Simulation summary

r²SCAN run on amorphous InGaZnO4 of low density (5.53 g/cm³), In atom (neighbours O at 2.10, 2.12, 2.14, 2.22, 2.36 and 2.46 Å; nearest metal Zn at 3.07 Å; 3.0 Å from the defect) at an O vacancy (charge +2; the missing O was bonded to 2 In and 1 Ga; nearest metals In at 2.5 Å, Ga at 3.0 Å, In at 3.0 Å, Zn at 3.1 Å and In at 3.3 Å) (remark: such values missed their lab check, which had only other elements; a learned potential made the glass) finished: C_Q(¹¹⁵In) = 288 MHz, asymmetry parameter of the nuclear quadrupole interaction = 0.07